Simulation summary

Task: estimate the TASK result for interstitial H near the interface of nitrided SiO2 on 4H-SiC(11-20) (1.5 Å from interface 2 in a-SiO<sub>2</sub>, bonded to 1 N for q = +1 and to 1 Si for q = -1) (remark: one site in one model; shallow levels aren't counted; its depth differs with its charge).
Answer: lowest-formation-energy charge state with the Fermi level at the valence band edge of 4H-SiC 1 e and stable charge state at the CBM of 4H-SiC -1 e